{"formula": "all-amorphous ZrO2-on-Al2O3 stack", "case": "Al atom (bonded to 4 O at 1.72 to 1.77 Å; 2.0 Å from the defect's centre; 1.1 Å into the amorphous Al2O3 from the interface) at an O vacancy (charge +2; 0.5 Å into the amorphous Al2O3 from the interface) in a stack", "xc": "HSE06 ΔSCF", "remark": "atoms' shifts narrowly missed their lab check; one small model of the interface; includes a wider rearrangement of the stack; the frozen core made Al's shifts 12% off in test molecules", "core-level Al 2p binding-energy shift (relative to the same atom without the defect) [eV]": 0.37}
{"formula": "all-amorphous HfO2-on-Al2O3 stack", "case": "Al atom (bonded to 5 O at 1.76 to 1.95 Å; 2.2 Å from the defect's centre; 0.9 Å into the amorphous Al2O3 from the interface) at an O vacancy with added H (charge +3; 1.2 Å into the amorphous HfO2 from the interface) in a stack", "xc": "HSE06 ΔSCF", "remark": "atoms' shifts narrowly missed their lab check; one small model of the interface; includes a wider rearrangement of the stack; atoms move off their sites; the passivant doesn't stay bonded at the defect; the frozen core made Al's shifts 12% off in test molecules", "core-level Al 2p binding-energy shift (relative to the same atom without the defect) [eV]": 0.91}
{"formula": "pseudomorphic Al0.25Ga0.75N on GaN(0001)", "case": "Al atom (bonded to 3 N at 1.81 Å; 2.4 Å from the defect's centre; 6.0 Å into the Al0.25Ga0.75N from the interface at the N face (000-1) of GaN) at an N vacancy (charge +3; 6.1 Å into the Al0.25Ga0.75N from the interface at the Ga face (0001) of GaN) in a stack", "xc": "PBEsol ΔSCF on HSE06 geometries", "remark": "atoms' shifts narrowly missed their lab check; one small model of the interface; the alloy is an ordered stand-in; a final state kept from drawing electrons into an empty level; the frozen core made Al's shifts 12% off in test molecules", "core-level Al 2p binding-energy shift (relative to the mean line inside the Al0.25Ga0.75N without the defect) [eV]": 1.60, "initial-state part of the Al 2p shift (relative to the mean line inside the Al0.25Ga0.75N without the defect) [eV]": 1.69, "final-state (screening) part of the Al 2p shift (relative to the mean line inside the Al0.25Ga0.75N without the defect) [eV]": -0.09}
{"formula": "h-BN", "sg": "P63/mmc", "case": "Al on B's site next to C on N's site, at the measured lattice, charge +1, atom: Al with 3 N at 1.78 to 1.98 Å and 1 C at 1.91 Å, part of the defect", "xc": "r²SCAN ΔSCF", "remark": "such values missed their lab check, which had only other elements", "core-level Al 2p binding-energy shift (relative to Al on B's site at charge 0) [eV]": 1.38, "initial-state part of the Al 2p shift (relative to Al on B's site at charge 0) [eV]": 1.73, "final-state (screening) part of the Al 2p shift (relative to Al on B's site at charge 0) [eV]": -0.35}
{"formula": "aluminum nitride", "case": "C–Li defect pair (C_N–Li_Al), charge -1, atom: Al with 3 N at 1.87 to 1.93 Å and 1 C at 1.93 Å, 1.9 Å from the defect", "xc": "PBEsol ΔSCF on r²SCAN geometries", "remark": "such values missed their lab check, which had only other elements", "core-level Al 2p binding-energy shift (relative to the perfect crystal) [eV]": -0.88}
{"formula": "Al2O3 film on (0001)-oriented 4H-SiC", "case": "Al atom (bonded to 3 O at 1.81 to 1.90 Å, 1 C at 2.01 Å and 1 F at 2.15 Å; bonded to the added F; 1.0 Å into the amorphous Al2O3 from the interface at the C face (000-1) of 4H-SiC) at a C dangling bond (backed by three Si) with added F (charge 0; 0.4 Å into the 4H-SiC from the interface at the C face (000-1) of 4H-SiC) in a stack", "xc": "r²SCAN ΔSCF on HSE06 geometries", "remark": "atoms' shifts narrowly missed their lab check; one small model of the interface; includes a wider rearrangement of the stack; the frozen core made Al's shifts 12% off in test molecules", "core-level Al 2p binding-energy shift (relative to the mean line inside the amorphous Al2O3 without the defect) [eV]": -0.07}
{"formula": "Si3N4/Al0.25Ga0.75N (polar faces)", "case": "Al atom (bonded to 1 H at 1.76 Å and 4 N at 1.93 to 1.98 Å; bonded to the added H; 5.8 Å into the Al0.25Ga0.75N from the interface at the metal face (0001) of Al0.25Ga0.75N) at interstitial H (charge -1; 5.1 Å into the Al0.25Ga0.75N from the interface at the metal face (0001) of Al0.25Ga0.75N) in a stack", "xc": "HSE06 ΔSCF", "remark": "atoms' shifts narrowly missed their lab check; one small model of the interface; the frozen core made Al's shifts 12% off in test molecules", "core-level Al 2p binding-energy shift (relative to the mean line inside the Al0.25Ga0.75N without the defect) [eV]": -0.68}
{"formula": "Al2O3/GaN(0001)", "case": "Al atom (bonded to 4 O at 1.74 to 1.80 Å; 2.5 Å from the defect's centre; 1.6 Å into the amorphous Al2O3 from the interface at the N face (000-1) of GaN) at an N vacancy (charge +3; 0.9 Å into the GaN from the interface at the N face (000-1) of GaN) in a stack", "xc": "r²SCAN ΔSCF on HSE06 geometries", "remark": "atoms' shifts narrowly missed their lab check; one small model of the interface; the glass has partly ordered; the frozen core made Al's shifts 12% off in test molecules", "core-level Al 2p binding-energy shift (relative to the mean line inside the amorphous Al2O3 without the defect) [eV]": 1.48}
{"formula": "all-amorphous Al2O3-on-In3GaZn2O8 stack", "case": "Al atom (bonded to 5 O at 1.80 to 2.01 Å; 3.2 Å from the defect's centre; 1.8 Å into the amorphous Al2O3 from the interface) at an O vacancy (charge +2; 2.1 Å into the amorphous Al2O3 from the interface) in a stack", "xc": "PBEsol ΔSCF on HSE06 geometries", "remark": "atoms' shifts narrowly missed their lab check; one small model of the interface; includes a wider rearrangement of the stack; atoms move off their sites; the frozen core made Al's shifts 12% off in test molecules", "core-level Al 2p binding-energy shift (relative to the same atom without the defect) [eV]": 0.98, "initial-state part of the Al 2p shift (relative to the same atom without the defect) [eV]": 1.09, "final-state (screening) part of the Al 2p shift (relative to the same atom without the defect) [eV]": -0.11}
{"formula": "amorphous Al2O3 with an orthorhombic Hf0.5Zr0.5O2(100) overlayer", "case": "Al atom (bonded to 5 O at 1.79 to 1.86 Å; 2.4 Å from the defect's centre; 0.8 Å into the amorphous Al2O3 from the interface) at an O vacancy (charge +2; at the interface) in a stack", "xc": "PBEsol ΔSCF on HSE06 geometries", "remark": "atoms' shifts narrowly missed their lab check; one small model of the interface; the alloy is an ordered stand-in; the frozen core made Al's shifts 12% off in test molecules", "core-level Al 2p binding-energy shift (relative to the mean line inside the amorphous Al2O3 without the defect) [eV]": -0.02, "initial-state part of the Al 2p shift (relative to the mean line inside the amorphous Al2O3 without the defect) [eV]": 0.22, "final-state (screening) part of the Al 2p shift (relative to the mean line inside the amorphous Al2O3 without the defect) [eV]": -0.24}
{"formula": "aluminum arsenide", "case": "H–H defect pair (H_i–H_i), charge 0, atom: Al with 4 As at 2.45 to 2.49 Å, 2.3 Å from the defect", "xc": "PBEsol ΔSCF on r²SCAN geometries", "remark": "such values missed their lab check, which had only other elements; one k-point can split like atoms by about 0.3 eV", "core-level Al 2p binding-energy shift (relative to the perfect crystal) [eV]": 0.04}
{"formula": "zinc-blende ZnS", "sg": "F-43m", "case": "Al on Zn's site next to Na on Zn's site, charge 0, atom: Al with 4 S at 2.22 to 2.29 Å, part of the defect", "xc": "PBEsol ΔSCF on r²SCAN geometries", "remark": "such values missed their lab check, which had only other elements", "core-level Al 2p binding-energy shift (relative to Al on Zn's site at charge +1) [eV]": -0.44}
{"formula": "amorphous Al2O3 on amorphous InGaZnO4", "case": "Al atom (bonded to 4 O at 1.67 to 1.89 Å; 2.7 Å from the defect's centre; 4.1 Å into the amorphous Al2O3 from the interface) at an O vacancy with added N (charge +5; 1.8 Å into the amorphous Al2O3 from the interface) in a stack", "xc": "HSE06 ΔSCF", "remark": "atoms' shifts narrowly missed their lab check; one small model of the interface; includes a wider rearrangement of the stack; an unsure alignment; atoms move off their sites; the frozen core made Al's shifts 12% off in test molecules", "core-level Al 2p binding-energy shift (relative to the mean line inside the amorphous Al2O3 without the defect) [eV]": 1.32}
{"formula": "amorphous Al2O3 sandwiched between two Mo(110) electrodes", "case": "Al atom (bonded to 5 O at 1.79 to 2.04 Å; 4.8 Å into the amorphous Al2O3 from the electrode's outer plane) in a stack", "xc": "PBEsol ΔSCF on r²SCAN geometries", "remark": "atoms' shifts narrowly missed their lab check; one small model of the interface; the stack has a lower, rebuilt form; the shift's zero is unsure by a few tenths of an eV; the frozen core made Al's shifts 12% off in test molecules", "core-level Al 2p binding-energy shift (relative to the mean line 3 to 5.5 Å from the metal in the amorphous Al2O3) [eV]": -0.04, "initial-state part of the Al 2p shift (relative to the mean line 3 to 5.5 Å from the metal in the amorphous Al2O3) [eV]": 0.00, "final-state (screening) part of the Al 2p shift (relative to the mean line 3 to 5.5 Å from the metal in the amorphous Al2O3) [eV]": -0.04}
{"formula": "monoclinic HfO2(001) between Ti3AlC(001) electrodes", "case": "Al atom (bonded to 1 O at 1.90 Å and 5 Ti at 2.76 to 3.14 Å; 2.7 Å from the defect's centre; in the electrode's outer plane) at a Ti vacancy (in the electrode's outer plane) in a stack", "xc": "LAK ΔSCF on r²SCAN geometries", "remark": "atoms' shifts narrowly missed their lab check; one small model of the interface; atoms move off their sites; the stack's own moments are left out; the frozen core made Al's shifts 12% off in test molecules", "core-level Al 2p binding-energy shift (relative to the same atom without the defect) [eV]": 0.71}
{"formula": "rhombohedral LaAlO3", "sg": "R-3c", "case": "Cu on Al's site, charge -2, atom: Al with 6 O at 1.80 to 1.93 Å, 3.9 Å from the defect", "xc": "HSE06 ΔSCF on r²SCAN geometries", "remark": "such values missed their lab check, which had only other elements", "core-level Al 2p binding-energy shift (relative to the perfect crystal) [eV]": -0.51}
{"formula": "all-amorphous Al2O3-on-InGaZn4O7 stack", "case": "Al atom (bonded to 5 O at 1.82 to 1.92 Å; 4.6 Å from the defect's centre; 2.2 Å into the amorphous Al2O3 from the interface) at an O vacancy with added H (charge +3; 2.6 Å into the amorphous Al2O3 from the interface) in a stack", "xc": "PBEsol ΔSCF on HSE06 geometries", "remark": "atoms' shifts narrowly missed their lab check; one small model of the interface; includes a wider rearrangement of the stack; atoms move off their sites; the passivant doesn't stay bonded at the defect; the frozen core made Al's shifts 12% off in test molecules", "core-level Al 2p binding-energy shift (relative to the mean line inside the amorphous Al2O3 without the defect) [eV]": 0.47, "initial-state part of the Al 2p shift (relative to the mean line inside the amorphous Al2O3 without the defect) [eV]": 0.59, "final-state (screening) part of the Al 2p shift (relative to the mean line inside the amorphous Al2O3 without the defect) [eV]": -0.12}
{"formula": "monoclinic gallia", "case": "Al–Be defect pair (Al_Ga–Be_Ga), charge -1, on the Ga site with 6 O at 1.94 to 2.07 Å and the Ga site with 4 O at 1.84 to 1.87 Å, atom: Al with 6 O at 1.87 to 1.99 Å, part of the defect", "xc": "HSE06 ΔSCF on r²SCAN geometries", "remark": "such values missed their lab check, which had only other elements", "core-level Al 2p binding-energy shift (relative to Al on Ga's site at charge 0) [eV]": -0.41}
{"formula": "low quartz (silicon dioxide)", "case": "Al–Na defect pair (Al_Si–Na_i), charge 0, atom: Al with 4 O at 1.70 to 1.77 Å, part of the defect", "xc": "HSE06 ΔSCF on r²SCAN geometries", "remark": "such values missed their lab check, which had only other elements", "core-level Al 2p binding-energy shift (relative to Al on Si's site at charge -1) [eV]": 1.25}
{"formula": "Al2O3/Al0.25Ga0.75N(0001)", "case": "Al atom (bonded to 5 O at 1.78 to 1.96 Å; bonded to the added O; 1.7 Å into the amorphous Al2O3 from the interface at the Ga face (0001) of Al0.25Ga0.75N) at a Ga dangling bond (backed by three N) with added OH (charge 0; 0.3 Å into the amorphous Al2O3 from the interface at the Ga face (0001) of Al0.25Ga0.75N) in a stack", "xc": "r²SCAN ΔSCF on HSE06 geometries", "remark": "atoms' shifts narrowly missed their lab check; one small model of the interface; the glass has partly ordered; the frozen core made Al's shifts 12% off in test molecules; includes this model's interface dipole", "core-level Al 2p binding-energy shift (relative to the mean line inside the Al0.25Ga0.75N without the defect) [eV]": 1.13}
{"formula": "Al2O3/Si(001) interface", "case": "Al atom (bonded to 4 O at 1.77 to 1.87 Å and 1 P at 2.64 Å; bonded to the added P; 1.5 Å into the amorphous Al2O3 from the interface) at a Si dangling bond (backed by two Si and one O) with P in place of the Si (charge -2; 0.5 Å into the Si from the interface) in a stack", "xc": "PBEsol ΔSCF on HSE06 geometries", "remark": "atoms' shifts narrowly missed their lab check; one small model of the interface; includes a wider rearrangement of the stack; the defect has rebonded away from its first site; the frozen core made Al's shifts 12% off in test molecules", "core-level Al 2p binding-energy shift (relative to the mean line inside the amorphous Al2O3 without the defect) [eV]": -1.96, "initial-state part of the Al 2p shift (relative to the mean line inside the amorphous Al2O3 without the defect) [eV]": -1.29, "final-state (screening) part of the Al 2p shift (relative to the mean line inside the amorphous Al2O3 without the defect) [eV]": -0.67}
{"formula": "W(110)/a-Al2O3/W(110) (+6.2 O/nm²)", "case": "Al atom (bonded to 4 O at 1.75 to 1.91 Å and 1 F at 1.81 Å; bonded to the added F; 3.0 Å into the amorphous Al2O3 from the electrode's outer plane) at F on O's site (1.8 Å into the amorphous Al2O3 from the electrode's outer plane) in a stack", "xc": "PBEsol ΔSCF on r²SCAN geometries", "remark": "atoms' shifts narrowly missed their lab check; one small model of the interface; the stack has a lower, rebuilt form; includes a wider rearrangement of the stack; atoms move off their sites; the shift's zero is unsure by a few tenths of an eV; the frozen core made Al's shifts 12% off in test molecules", "core-level Al 2p binding-energy shift (relative to the mean line 3 to 5.5 Å from the metal in the amorphous Al2O3 without the defect) [eV]": -0.41, "initial-state part of the Al 2p shift (relative to the mean line 3 to 5.5 Å from the metal in the amorphous Al2O3 without the defect) [eV]": -0.46, "final-state (screening) part of the Al 2p shift (relative to the mean line 3 to 5.5 Å from the metal in the amorphous Al2O3 without the defect) [eV]": 0.05}
{"formula": "4H-silicon carbide", "case": "Al–H defect pair (Al_Si–H_i), 4H polytype, charge 0, on the Si site with 4 C at 1.88 to 1.89 Å, atom: Al with 1 H at 1.71 Å and 3 C at 1.90 to 1.94 Å, part of the defect", "xc": "r²SCAN ΔSCF", "remark": "such values missed their lab check, which had only other elements", "core-level Al 2p binding-energy shift (relative to Al on Si's site at charge -1) [eV]": 1.27, "initial-state part of the Al 2p shift (relative to Al on Si's site at charge -1) [eV]": 1.24, "final-state (screening) part of the Al 2p shift (relative to Al on Si's site at charge -1) [eV]": 0.03}
{"formula": "all-amorphous Al2O3-on-SiO2 stack", "case": "Al atom (bonded to 2 H at 1.75 to 1.87 Å and 4 O at 1.84 to 1.91 Å; bonded to the added H; 0.3 Å into the amorphous Al2O3 from the interface) at an O vacancy with added 2 H (charge 0; 1.3 Å into the amorphous Al2O3 from the interface) in a stack", "xc": "HSE06 ΔSCF", "remark": "atoms' shifts narrowly missed their lab check; one small model of the interface; the frozen core made Al's shifts 12% off in test molecules", "core-level Al 2p binding-energy shift (relative to the mean line inside the amorphous Al2O3 without the defect) [eV]": 0.03}
{"formula": "hafnon (hafnium orthosilicate)", "case": "Al–F defect pair (Al_Si–F_O), charge 0, atom: Al with 3 O at 1.70 Å and 1 F at 1.76 Å, part of the defect", "xc": "r²SCAN ΔSCF", "remark": "such values missed their lab check, which had only other elements", "core-level Al 2p binding-energy shift (relative to Al on Si's site at charge -1) [eV]": 1.20, "initial-state part of the Al 2p shift (relative to Al on Si's site at charge -1) [eV]": 1.09, "final-state (screening) part of the Al 2p shift (relative to Al on Si's site at charge -1) [eV]": 0.11}